Computed values

## PtTiZr (space group P4/nmm)
PBEsol+DMFT results
highest long-lived on-site d-electron moment in the paramagnetic (PM) phase: 0.099 μB
maximum short-time (τ = 0) d-shell moment: 1.630 μB
effective mass enhancement: 1.075

## PtCoF$_{6}$ (space group R$\bar{3}$), -0.8% biaxial strain in the (10-10) plane
PBEsol+DMFT results
highest long-lived on-site d-electron moment in the paramagnetic (PM) phase: 2.916 μB
maximum short-time (τ = 0) d-shell moment: 2.933 μB

## Ni$_{3}$Hf (space group Pm$\bar{3}$m), on the lattice of HfIr3
PBEsol+DMFT results
highest long-lived on-site d-electron moment in the paramagnetic (PM) phase: 0.022 μB
maximum short-time (τ = 0) d-shell moment: 1.030 μB
effective mass enhancement: 1.247

## Ni$_{2}$CoPt$_{6}$Zn$_{3}$ (space group C2/m)
PBEsol+DMFT results
highest long-lived on-site d-electron moment in the paramagnetic (PM) phase: 1.579 μB
maximum short-time (τ = 0) d-shell moment: 1.872 μB
effective mass enhancement: 3.133

## AlRuTa$_{2}$ (space group Immm)
PBEsol+DMFT results
highest long-lived on-site d-electron moment in the paramagnetic (PM) phase: 0.091 μB
maximum short-time (τ = 0) d-shell moment: 1.480 μB
effective mass enhancement: 1.053

## Co2NiCdN (space group P4/mmm), on the lattice of Co2NiZnN
PBEsol+DMFT results
highest long-lived on-site d-electron moment in the paramagnetic (PM) phase: 0.694 μB
maximum short-time (τ = 0) d-shell moment: 1.499 μB
effective mass enhancement: 2.478

## SnCo$_{2}$Ge$_{2}$ (space group P$\bar{3}$m1)
PBEsol+DMFT results
highest long-lived on-site d-electron moment in the paramagnetic (PM) phase: 0.135 μB
maximum short-time (τ = 0) d-shell moment: 1.346 μB
effective mass enhancement: 1.300

## Sn$_{2}$AuNi (space group P$\bar{3}$m1)
PBEsol+DMFT results
highest long-lived on-site d-electron moment in the paramagnetic (PM) phase: 0.068 μB
maximum short-time (τ = 0) d-shell moment: 0.954 μB
effective mass enhancement: 1.133

## CoMn (space group Pm$\bar{3}$m), +3.6% biaxial strain in the (110) plane, other dimensions held
PBEsol+DMFT results
highest long-lived on-site d-electron moment in the paramagnetic (PM) phase: 3.419 μB
maximum short-time (τ = 0) d-shell moment: 3.607 μB

## PdCo$_{2}$Ni (space group P4mm)
PBEsol+DMFT results
highest long-lived on-site d-electron moment in the paramagnetic (PM) phase: 1.169 μB
maximum short-time (τ = 0) d-shell moment: 1.740 μB
effective mass enhancement: 2.852

## Cu2InFeSe4 (space group I-42m)
PBEsol+DMFT results
highest long-lived on-site d-electron moment in the paramagnetic (PM) phase: 3.190 μB
maximum short-time (τ = 0) d-shell moment: 3.289 μB

## WTi (space group Imma)
PBEsol+DMFT results
highest long-lived on-site d-electron moment in the paramagnetic (PM) phase: 0.124 μB
maximum short-time (τ = 0) d-shell moment: 1.609 μB
effective mass enhancement: 1.091